Calculated properties

r²SCAN run on tetragonal Li₄Ti₂SiGeO₁₀ in No. 115 (remark: doubtful: it includes the strain energy of another functional's geometry) finished: energy of mixing from Li2TiGeO5 and Li2TiSiO5 in the P4/nmm structure = 2.689 meV/atom
GGA-PBE run on orthorhombic CaC₂ (calcium dicarbide) in No. 63 finished: energy of formation = -0.07 eV per atom [experimental value: CaC2 (C11, I4/mmm): formation enthalpy = -59.8 kJ/mol (298 K)]
r²SCAN run on orthorhombic TiAl₂ in No. 63, neutral Al-site vacancy (next to 6 Al and 6 Ti), cell size N_atoms = 36 finished: density of states within about 0.4 eV of the Fermi level = 0.649 states/eV per atom
CHGNet 0.3.0 (machine-learned potential) run on orthorhombic WMo₂(010) slab in No. 69, 11.1 Å thin film finished: surface energy = 2.05 J/m²
optB88-vdW run on alpha-stannous sulfide(110) slab in No. 62, 7.6 Å thin film finished: electron affinity = 4.05 eV [experimental value: SnS (Pnma): electron affinity = 3.65 eV (single crystal, 300 K, XPS and IPES)]
MACE-MPA-0 (machine-learned potential) run on cubic MnSe (manganese monoselenide) in No. 225, (001) surface, 10.2 Å thin film finished: surface energy = 0.22 J/m²
DFT-LDA run on CrCoCu in Imm2, (110) surface, 10.1 Å film (remark: doubtful) finished: work function = 5.38 eV
HSEsol run on tetragonal hafnium(IV) oxide finished: computed band gap = 6.15 eV [experimental value: HfO2 (monoclinic, P21/c): band gap = 5.8 eV]
PBE+D3(BJ) run on cassiterite (tin(IV) oxide), (001) surface, 9.7 Å thin film (remark: doubtful: it includes the strain energy of another functional's geometry) finished: surface energy = 2.13 J/m²
SevenNet-l3i5 (machine-learned potential) run on rhombohedral ZnSiN₂ (zinc silicon nitride) in No. 160 finished: lowest optical phonon at the zone centre (negative if imaginary) = 167.4 cm⁻¹
r²SCAN run on tetragonal Sr₂ZnMoO₆, neutral Sr-site vacancy, cell size N_atoms = 30 (remark: doubtful) finished: net spin moment of the cell = 2 μB, largest spin moment on one atom = 0.378 μB
GGA-PBE run on orthorhombic Ti₄Pt₄Ge₃Si in No. 38, neutral Ti-site vacancy (site 2 of 3), cell size N_atoms = 24 finished: computed widest gap near the Fermi level = 0.403 eV, computed gap between filled and empty levels = 0.000 eV
GGA-PBE run on monoclinic ordered Hg₀.₁₂₅Zn₀.₈₇₅S in No. 6 finished: mean electron mass = 0.16 electron masses
DFT-LDA run on rhombohedral Si₃C(11-20) slab in No. 160, 5.1 Å thin film finished: work function = 5.09 eV
GGA-PBEsol run on LiYGa4 in P-6m2, (11-20) surface, 8.7 Å film (remark: doubtful: it includes the strain energy of another functional's geometry) finished: surface energy = 1.27 J/m²
GGA-PBE run on monoclinic PtPdGeSi in No. 11, Sb on the Ge site, site fraction 1/8 finished: density of states within about 0.4 eV of the Fermi level = 0.286 states/eV per atom
RPBE run on cubic Si₃As₄ in No. 215 finished: bulk modulus = 53 GPa
r²SCAN run on tetragonal Th₂AlH₄ in No. 140, neutral H-site vacancy, 42 atoms per supercell, pure elements as reference finished: defect formation energy = 0.72 eV
DFT-LDA run on hexagonal MnNiAl(11-20) slab in No. 194, 4.1 Å thin film finished: density of states within about 0.2 eV of the Fermi level = 1.157 states/eV per atom, spin polarisation near the Fermi level = -36.80 %, largest spin moment on one atom = 3.297 μB
PBE+D3(BJ) run on trigonal TlGaSeTe in No. 156, free-standing 2D crystal, 1-layer-thick film finished: mean electron mass = 0.14 electron masses
GGA-PBEsol run on scheelite-type sodium rhenate(VII), (001) surface, 5.8 Å thin film finished: computed band gap = 3.65 eV
GGA-PBE run on TiNb3Mo2C3 in P3m1 finished: density of states within about 0.4 eV of the Fermi level = 0.539 states/eV per atom
GGA-PBEsol run on rhombohedral LaNi₂Si(11-20) slab in No. 166, 6.0 Å thin film finished: density of states within about 0.2 eV of the Fermi level = 1.015 states/eV per atom
optB88-vdW run on trigonal TiPt₂Se₆ in No. 164, neutral Pt on the Ti site, cell size N_atoms = 36 finished: density of states within about 0.4 eV of the Fermi level = 0.266 states/eV per atom